Simulation summary

Crystal; Space group; Functional; Remark; Energy of mixing from WMoO6 and ReMoO6 in the P4mm structure [meV/atom]
ReWMo2O12 (rhenium tungsten molybdenum oxide); I4mm; PBE; doubtful: it includes the strain energy of another functional's geometry; 2.540